Simulation summary

hexagonal GST-124(0001) surface
functional: r2SCAN+U+rVV10
surface energy: 0.2 J/m^2

inverse spinel dimagnesium titanate(110) surface (Imma, orthorhombic)
functional: r²SCAN
surface energy: 1.1 J/m^2

CuInSnS4 (Imma), (001) surface
functional: r2SCAN+rVV10
surface energy: 0.6 J/m^2

CrFe4 (Fmmm), (012) surface
functional: r²SCAN
surface energy: 2.4 J/m^2

Ti5Ge2Si2(401) surface (Cmce, orthorhombic)
functional: r²SCAN
surface energy: 1.8 J/m^2

hafnium digermanide(001) surface (Cmcm, orthorhombic)
functional: r²SCAN
surface energy: 1.1 J/m^2

CdZn2Se3 (Cc), (33-1) surface
functional: r²SCAN
surface energy: 0.4 J/m^2

α-iron sesquioxide(0001) surface
functional: r2SCAN+U
surface energy: 1.4 J/m^2
experimental value: Fe2O3 (R-3c): mean surface energy = 1.357 J/m²

AlFeTm(102) surface (Amm2, orthorhombic)
functional: r²SCAN
surface energy: 1.6 J/m^2

Na3Mg2F7 (I4/mmm), (100) surface
functional: r2SCAN+rVV10
surface energy: 0.6 J/m^2

In2RhLi(111) surface (Fm-3m, cubic)
functional: r²SCAN
surface energy: 0.9 J/m^2

CoLa4O8(110) surface (Cmmm, orthorhombic)
functional: r²SCAN
surface energy: 0.8 J/m^2

Co7Mn2Dy3(10-10) surface (R-3m, rhombohedral)
functional: r²SCAN
surface energy: 1.8 J/m^2

HgRb2Se2(021) surface (Ibam, orthorhombic)
functional: r2SCAN+rVV10
surface energy: 0.3 J/m^2

Hg2I3Br (Cm), (11-2) surface
functional: r2SCAN+rVV10
surface energy: 0.2 J/m^2

CsNa3Li12Si4O16 (I4/m), (130) surface
functional: r²SCAN
remark: may be polar
surface energy: 0.9 J/m^2

Mg2CdTe3 (Cc), (101) surface
functional: r2SCAN+rVV10
surface energy: 0.4 J/m^2

IrRu2B2(201) surface (P4/mbm, tetragonal)
functional: r²SCAN
surface energy: 2.1 J/m^2

AlGaCu2Se4(100) surface (I-4, tetragonal)
functional: r²SCAN
surface energy: 0.8 J/m^2

Al11GaSr8O24Se2(101) surface (P-4, tetragonal)
functional: r²SCAN
remark: may be polar
surface energy: 1.3 J/m^2

PtNb8Ta7C16(301) surface (P-1, triclinic)
functional: r²SCAN
surface energy: 1.5 J/m^2

half-Heusler MgLiSb(111) surface
functional: r²SCAN
remark: perhaps lowered by a distortion
surface energy: 0.0 J/m^2

Hf2MoIn (Fm-3m), (210) surface
functional: r²SCAN
surface energy: 2.0 J/m^2

ScBi3O6(111) surface (Ia-3, cubic)
functional: r²SCAN
surface energy: 0.2 J/m^2